ZnSiN₂ (112̄0) in R3m, 9.2 Å film; PBE (remark: doubtful: it includes the strain energy of another functional's geometry); surface formation energy: 0.91 J/m²
Ba₂AlAs (010) in Amm2, 7.6 Å film; SevenNet-l3i5 (machine-learned potential); surface formation energy: 0.38 J/m²
fluorite-type CoSi₂ (111) in Fm3̄m, 18.6 Å film; r2SCAN (remark: doubtful: it includes the strain energy of another functional's geometry); surface formation energy: 1.65 J/m²
FeCo2Pt in C2/m, (010) surface, 7.7 Å film; EAM (force field); surface formation energy: 2.57 J/m²